First-principles data

[r²SCAN+D3(BJ)-ATM] beta-diniobium nitride, -1.2% biaxial strain in the (0001) plane: density of electronic states g(E) within roughly 0.2 eV on either side of the Fermi level = 0.357 states/eV per atom
[PET-OMat-S (machine-learned potential)] GaBP2 (P-3m1) (remark: doubtful: it relaxed to a cell whose proportions differ from the given one's by over 8%): V/N = 15.2 A^3/atom
[HSE06@PBE] aluminum sulfide (R-3c): computed band gap E_g = 3.39 eV; vs experiment: Al2S3 (P61): band gap 4.1 eV
[PBEsol] alpha-lead orthovanadate: formation energy = -1.96 eV atom⁻¹; vs experiment: Pb3V2O8 (P21/c): formation enthalpy -2374 kJ/mol (298 K)